Simulation summary

[r2SCAN+rVV10] monoclinic BaAl2SnS6 (space group C2/c, No. 15): elastic stiffness constant C11 = 86.6 GPa, elastic stiffness constant C12 = 37.1 GPa, elastic stiffness constant C13 = 38.6 GPa, elastic stiffness constant C22 = 86.7 GPa, elastic stiffness constant C23 = 40.2 GPa, elastic stiffness constant C33 = 92.5 GPa
[DFT-r2SCAN] trigonal Ba3CaRe2O9 (space group P-3m1, No. 164): calculated band-gap energy (incl. SOC) = 0.00 eV
[DFT-r2SCAN] tetragonal NdHO (space group P4/nmm, No. 129): elastic stiffness constant C11 = 198 GPa, elastic stiffness constant C12 = 76.9 GPa, elastic stiffness constant C13 = 71.0 GPa, elastic stiffness constant C33 = 185 GPa, elastic stiffness constant C44 = 59.5 GPa, elastic stiffness constant C66 = 66.1 GPa
[r2SCAN+rVV10] monoclinic TiTa2Te6 (space group C2/m, No. 12): Fermi-level DOS including spin-orbit effects = 0.61 per eV per atom
[DFT-r2SCAN] P3TeO9 (space group Cc): elastic stiffness constant C46 = 3.7 GPa
[DFT-HSE06] monoclinic MnV2Se4 (space group C2/m, No. 12): calculated band gap = 1.17 eV
[DFT-HSE06] SrFeTeO6 (space group C2): maximum magnitude of the atomic-sphere moment μ(Fe) = 3.37 Bohr magnetons, maximum magnitude of the atomic-sphere moment μ(O) = 0.11 Bohr magnetons
[DFT-r2SCAN] Ca2Pt5P2 (space group P4/mmm): shear modulus = 54.5 GPa, Young's modulus E = 145 GPa, ν = 0.34, calculated density = 12.4 g/cm^3, bulk modulus (K) = 145 GPa, elastic anisotropy (universal index) = 0.56
[r2SCAN+rVV10] rhombohedral TlAcS2 (space group R-3m, No. 166): m* of holes parallel to the (001) plane = 0.56 m_0, c-axis hole effective mass = 0.31 m_0
[r2SCAN + spin-orbit coupling] orthorhombic NaAcPdO3 (space group Immm, No. 71): band gap Eg including spin-orbit coupling (r2SCAN) = 0.46 eV
[DFT-r2SCAN] ThSi2-type BaGe2: density of states at the Fermi level = 0.37 per eV per atom
[DFT-r2SCAN] K2Cl3F6 (space group P-1): Vzz at the K nucleus = -1.48 ×10²¹ V/m², K-site field-gradient asymmetry parameter = 0.35, K NQCC (absolute value) = 2.15 MHz, highest zero-field quadrupole resonance frequency of the K nuclei = 1.10 MHz